Calculated properties

crystal	system	theory	remark	pseudocubic short-axis length [Å]	intermediate axis length of the pseudocubic unit cell [Å]	pseudocubic long-axis length [Å]
gadolinium- and fluorine-doped HfO2 in the nonpolar Pbcn o-phase (3.12% of cation sites and 1.56% of anion sites, respectively)	stress-free, one quasi-random Hf31GdO63F cell	LDA	not checked against measurements	4.906	5.153	5.638
antipolar orthorhombic ZrO2 (Pbca) with 6.25 cat.% Al, 6.25 cat.% Gd and charge-compensating oxygen vacancies (3.12% of O sites)	stress-free, one quasi-random Zr28Al2Gd2O62 cell	r2SCAN+rVV10	not checked against measurements	5.065	5.089	5.220